aluminium nitride, C on the Al site (CAl), charge -2, spin 1/2, about Cs symmetry, nucleus: Al with 4 N at 1.88 to 1.95 Å, 3.15 Å from the atom with the most spin, mean of 2 alike / HSE (remark: this charge is never the stable one; the isotropic part lacks core polarization) / isotropic ²⁷Al hyperfine coupling a 43.4 MHz / axial ²⁷Al hyperfine coupling b (A∥ = a + 2b) 2.69 MHz
structurally distorted (100)-oriented cubic TaN with a bare surface, surface Ta atom (bonded to 5 N, and to O of the adsorbate; level with the adsorbate-free surface's top heavy atom; one of 2 alike) beside reacted O2 (split into 2 × O (on Ta)), coverage 0.65 per nm² / r2SCAN on r2SCAN+rVV10 geometries (remark: the thin slab distorts; the surface is metastable, as it has a lower form; other products may be lower) / Bader charge of Ta (ground state) 2.39 e / Bader charge of Ta (with the core hole, counting its charge) 2.02 e / range of the initial-state Ta 4f7/2 shifts over the like atoms (highest less lowest) 0.07 eV
gas-phase ligand-exchange reaction TiI4 + TiCl4 → TiClI3 + TiCl3I / r2SCAN-D4//ωB97X-D3(BJ) (remark: not checked against measurements) / transition-state enthalpy at 298 K (relative to the separated reactants, singlet path, step 2 of 2) 22.9 kJ/mol
gas-phase dissociative electron attachment e⁻ + Ta(NEt)H3 → TaH3⁻ + NEt / PBE0-D3(BJ)//ωB97X-D3(BJ) (remark: not checked against measurements) / thermochemical threshold energy at 0 K 5.47 eV
an isolated pair of neutral Ca and Os atoms, lowest electronic state found, positive if the Os end is positive / scalar-relativistic r2SCAN / dipole moment (2.2 Å apart) -6.51 D
CH$_2$NH adsorbed on the Si-terminated (112) surface of tetragonal MoSi$_2$ / RPBE//rev-vdW-DF2 (remark: the same calculation in rev-vdW-DF2 missed its lab check on binding energies) / harmonic free energy of adsorption at 10 Pa (200 °C) 0.21 eV / harmonic free energy of adsorption at 10 Pa (300 °C) 0.48 eV / harmonic free energy of adsorption at 10 Pa (400 °C) 0.74 eV
O vacancy that has trapped two H in amorphous In–Ga oxide of composition In:Ga = 2:1, mean over sites / DD-PBE0 (remark: a learned potential made the glass; not checked against measurements) / transition level below conduction band (+2/0) -0.58 eV / transition level below conduction band (+2/0, after any downhill hop at each charge) -0.55 eV
amorphous In-Ga oxide (In:Ga = 3:1), O atom (bonded to 2 In and 1 Ga; 3.75 Å from the defect) at interstitial H (charge -1; as a hydroxyl; nearest metals In at 2.7 Å, In at 2.7 Å, In at 2.7 Å, Ga at 2.8 Å and In at 3.2 Å) / LAK on r2SCAN geometries (remark: such values missed their lab check; a learned potential made the glass; metals trap two of the electrons, and in HSE06 such forms are almost never as stable as charge +1; includes a lasting rearrangement of the glass) / quadrupole coupling C_Q of ¹⁷O 2.94 MHz
hydroxylated rutile SnO2(110), with 4.7 terminal OH and 4.7 bridging OH per nm², reaction O-H* + SiMe3(NMe2) → O-SiMe3* + HNMe2 (SiMe3(NMe2) = (dimethylamino)trimethylsilane), 1.29 nm² cell / optB88-vdW//r2SCAN+rVV10 (remark: r2SCAN+rVV10 missed its lab check on barriers; a lower path may exist; sensitive to the slab's thickness) / transition-state energy (relative to the separated reactants) -0.20 eV / largest barrier from a minimum on the path itself 0.80 eV
Pt(111) + 3.7 Cl/nm² (adsorbed on the bare surface), reaction Cl(g) → Cl(surface), 0.80 nm² cell / rev-vdW-DF2//r2SCAN+rVV10 (remark: r2SCAN+rVV10 missed its lab check; r2SCAN+rVV10's magnetism here may be an artefact) / mean reaction energy (from zero up to this coverage) -2.82 eV
CH$_3$CHCH(a) → CH$_3$CCH(a) + H(a) on the Si-terminated (111) face of NiSi$_2$ / RPBE//rev-vdW-DF2 (remark: not checked against measurements) / reaction energy (each species adsorbed separately) 0.79 eV
gaseous MoCpCl(CO)3, name: tricarbonylchloro(cyclopentadienyl)molybdenum / binary-encounter-Bethe (BEB) theory on Hartree-Fock orbitals with an ωB97M-V threshold (remark: not checked against measurements; Hartree-Fock's electronic state may differ from DFT's) / peak total electron-impact ionization cross section 25.5 Å² / electron energy at the peak of the ionization cross section 80 eV
platinum dialuminide [No. 225], stoichiometric crystal / PBEsol + transition-state theory with r2SCAN vibrations (remark: the same calculation in r2SCAN missed its lab check on diffusion in compounds; a lower path may exist) / Arrhenius activation energy at 300 °C of the net-transport (not tracer) diffusivity of Al 1.65 eV / log10 of the net-transport (not tracer) diffusivity of Al in cm²/s at 100 °C -23.6 / log10 of the net-transport (not tracer) diffusivity of Al in cm²/s at 300 °C -15.9 / log10 of the net-transport (not tracer) diffusivity of Al in cm²/s at 400 °C -13.7
Al$_2$O$_3$ on (0001)-oriented GaN, Al atom (bonded to 5 O at 1.82 to 1.93 Å; 2.3 Å from the defect's centre; 4.2 Å into the amorphous Al2O3 from the interface at the N face (000-1) of GaN) at interstitial H (charge +1; 3.5 Å into the amorphous Al2O3 from the interface at the N face (000-1) of GaN) in a stack / HSE06 ΔSCF (remark: atoms' shifts narrowly missed their lab check; one small model of the interface; the glass has partly ordered; includes a wider rearrangement of the stack; the frozen core made Al's shifts 12% off in test molecules) / core-level Al 2p binding-energy shift (relative to the same atom without the defect) 0.22 eV
amorphous InZnO_x (In/Zn = 2/1), Zn atom (neighbours O at 1.91, 1.91 and 1.93 Å; H at 1.66 Å; nearest metal In at 2.87 Å; 1.66 Å from the defect) at interstitial H (charge -1; as H on metal; nearest metals Zn at 1.7 Å, In at 2.0 Å, Zn at 2.7 Å, In at 2.8 Å and In at 3.2 Å) / r²SCAN (remark: not checked against measurements; a learned potential made the glass; usually not the lowest form at this charge; without the cell's charged background, about 0.2 eV higher per unit of positive charge; with the core hole its sign may differ) / initial-state Zn 1s binding-energy shift (relative to its element's mean in the defect-free film) 0.15 eV / initial-state Zn 1s binding-energy shift (relative to the same atom without the defect) 0.28 eV
intermediate of the gas-phase ligand exchange Ni(CH2CHCH2)Cp + AlH3 → NiH(CH2CHCH2) + AlH2Cp, singlet, with both the old and the new bonds / ωB97M-V//ωB97X-D3(BJ) (remark: not checked against measurements) / enthalpy at 298 K relative to the separated reactants -80.2 kJ/mol
the gas-phase ion-pair formation e⁻ + NI2 → NI⁺ + I⁻ + e⁻ / r2SCAN-D4//ωB97X-D3(BJ) (remark: not checked against measurements) / thermochemical threshold energy at 0 K 8.17 eV
amorphous In-Zn oxide (In:Zn = 1:1), O atom (bonded to 3 In and 2 Zn; to 2 In and 2 Zn without the defect; 3.41 Å from the defect) at an O vacancy holding one H (charge +1; as H on metal; the missing O was bonded to 4 In; nearest metals In at 2.1 Å, In at 2.2 Å, In at 2.2 Å, In at 2.4 Å and Zn at 3.5 Å) / LAK on r2SCAN geometries (remark: such values missed their lab check; a learned potential made the glass) / quadrupole coupling C_Q of ¹⁷O -2.06 MHz
Al(CH$_3$CH(CH$_2$)CH$_3$)2I* on Al-terminated Al$_3$Ti(110) / rev-vdW-DF2 (remark: some starts fell apart, so it may be short-lived) / shortest bond from adsorbate Al to surface Al 2.65 Å / shortest bond from adsorbate Al to surface Ti 2.82 Å / shortest bond from adsorbate C to surface Al 2.27 Å / shortest bond from adsorbate I to surface Al 2.77 Å / longest Al-C bond length within the adsorbate 2.23 Å / longest C-C bond length within the adsorbate 1.54 Å
bare Ru(0001), reaction Ru(EtCp)2 → C14H17Ru* + H* (by C-H scission; Ru(EtCp)2 = bis(ethylcyclopentadienyl)ruthenium) at a full inhibitor layer of ethanol (bound by EtOH → C2H5O* + ½ H2; 5.7 per nm²), less one molecule per cell,, 1.57 nm² cell / rev-vdW-DF2//r2SCAN+rVV10 (remark: not checked against measurements; an unconfirmed saddle; the inhibitors move aside, over an unknown barrier) / transition-state energy (relative to the separated reactants) 0.60 eV / activation barrier (from the adsorbed state) 1.20 eV / shift of the transition-state energy by the inhibitor (inhibited less uninhibited surface, each at its best site) 2.43 eV
N_O defect in a-In-Ga-O (In/Ga = 1/2), at an O site originally bonded to Ga at 1.83 Å, In at 2.06 Å, In at 2.15 Å / HISS (remark: a learned potential made the glass; not checked against measurements, and a related check on crystals missed; one site in one model) / reaction energy of filling the O vacancy (negative if favourable) (from ½N2, charge 0 when empty and -1 when filled, Fermi level at the conduction band minimum) -1.05 eV / reaction energy of filling the O vacancy (negative if favourable) (from ½N2, charge +2 when empty and -1 when filled, Fermi level at the conduction band minimum) -2.03 eV
aqueous cleavage of the Sn-O bond of Sn(OH)3-OIn(OH)2(H2O) (a cluster model of an oxide of In, Ga, Zn or Sn, such as IGZO or ITO) by H2O2 (keeping its O-O bond), 3 further explicit waters, etchant at 1 mol/L, a path on which the metal first binds the new group / ωB97M-V/C-PCM//B3LYP-D4 (remark: this method missed its lab check; the metal has fewer neighbors than in many solids, so may react far more easily than its film; the metal may hold too few waters; ωB97M-V's barriers on metals are below measured ones; forms with a further bridge, which can be much lower, were left out) / Gibbs energy barrier at 25 °C (largest rise from the reactants or any minimum reached first) 42.0 kJ/mol / log10 of the Eyring rate per bond in s⁻¹ (25 °C, 1 mol/L of etchant) 5.4
aqueous [NiF3(H2O)3], octahedral, doublet / B3LYP-D4/C-PCM with no outer waters / highest harmonic wavenumber 3813 cm-1
m-ZrO$_2$($\bar{1}$11) hydroxylated with 4.5 bridging OH nm⁻², Mo(C6H6)2 adsorbed, 1.33 nm² cell / rev-vdW-DF2//r2SCAN+rVV10 (remark: not checked against measurements; a structure isn't fully relaxed) / molecular adsorption energy (negative if bound) -0.74 eV
amorphous carbon-doped silicon oxide (SiCOH) with a methyl/Si molar ratio of one third (represented by Si$_{30}$C$_{10}$O$_{55}$H$_{30}$), one CO2 molecule, at one cell's lowest site, centred 3 Å from the nearest atom of the undisturbed glass, closest contact O to H 2.72 Å, at rest / r2SCAN+rVV10 (remark: the glass is a bond-switching model) / harmonic wavenumber of the guest with the glass held still (7th highest mode) 70 cm-1 / harmonic wavenumber of the guest with the glass held still (8th highest mode) 50 cm-1 / harmonic wavenumber of the guest with the glass held still (9th highest mode) 30 cm-1
freestanding ZnO thin film with (0001) orientation and 3 cation layers derived from the wurtzite structure (P63mc), 2×2 cell, with 2 × (F⁻ added on the positive face and H⁺ added on the negative face) per 36 Å² cell / r2SCAN+rVV10 (remark: not checked against measurements) / mean bond length of F bound to 3 cations (at the polarization's positive face) 2.14 Å / mean Bader charge of F bound to 3 cations (at the polarization's positive face) -0.77 e / mean bond length of O bound to 4 cations (at the polarization's positive face) 1.98 Å / mean Bader charge of O bound to 4 cations (at the polarization's positive face) -1.25 e
HCOO/Cu(111) adsorption system / rev-vdW-DF2 (remark: this method missed its lab check) / formation energy (against H2O(g), CH4(g) and H2(g)) 1.38 eV
bixbyite In2O3 [Ia-3], Ni on In's site, charge 0, spin 1/2, on the In site with 6 O at a mean 2.18 Å, about Ci symmetry, nucleus: Ni with 6 O at 1.96 to 2.18 Å, part of the defect and with the most spin / PBEsol on HSE06 geometries (remark: transition-metal guests' couplings missed their lab check; much of the isotropic part may be the PAW potential's error; the orbital term is left out, and may be large) / isotropic ⁶¹Ni hyperfine coupling a 23.1 MHz
short-circuited SrRuO$_3$/PbTiO$_3$/SrRuO$_3$ (001) capacitor with a tetragonal P4mm film and SrO-terminated electrodes, 17 cation planes thick, ending in TiO2, cubic perovskite SrRuO3 strained to fit the film, abrupt single-domain model, with Al in place of all the outermost cations at its top interface, polarized toward the top interface / r2SCAN+rVV10 (remark: not checked against measurements; carriers spilled into the film in r2SCAN+rVV10, so barriers and fields reflect a pinned band edge, not the interface) / out-of-plane zero-field polarization of the structure in the film's middle 78.1 μC/cm² / electric displacement field in the film's middle 76.3 μC/cm²
In-Ga-Zn oxide (amorphous, 2:1:1 metal atomic ratio), O atom (bonded to 1 In and 2 Ga; 3.08 Å from the defect) at an O vacancy holding one H (charge +1; as H on metal; the missing O was bonded to 2 In and 1 Ga; nearest metals In at 2.1 Å, In at 2.1 Å, Ga at 2.8 Å, Zn at 3.7 Å and Ga at 3.9 Å) / HSE06 on r2SCAN geometries (remark: such values missed their lab check; a learned potential made the glass; includes a lasting rearrangement of the glass) / quadrupole coupling C_Q of ¹⁷O 5.48 MHz
amorphous form of Ga$_2$O$_3$, O atom (bonded to 3 Ga; 2.63 Å from the defect) at an O vacancy holding one H (charge -1; as H on metal; the missing O was bonded to 3 Ga; nearest metals Ga at 1.7 Å, Ga at 1.9 Å, Ga at 2.2 Å, Ga at 2.7 Å and Ga at 3.2 Å) / r²SCAN (remark: such values missed their lab check; a learned potential made the glass; metals trap two of the electrons, and in HSE06 such forms are almost never as stable as charge +1) / quadrupole coupling C_Q of ¹⁷O 6.73 MHz / field-gradient asymmetry η 0.43
polar o-phase (Pca21) Hf$_{0.5}$Zr$_{0.5}$O$_2$ (010) film with 6 layers of metal ions and vacuum on both sides, polar axis c, Hf and Zr in alternate planes, with 1 NH3 taken up on each face per 27 Å² cell / PBEsol on r2SCAN+rVV10 geometries (remark: not checked against measurements) / surface energy (mean of both faces, relative to the crystal and free NH3 at 0 K) 0.9 J/m² / energy relative to the bulk monoclinic (P21/c) phase and free NH3 at 0 K 299.6 meV per cation / energy of the crystal that it was cut from relative to the bulk monoclinic (P21/c) phase 55.2 meV per cation / energy change from the bare film (per NH3 taken up, negative if favorable) -1.526 eV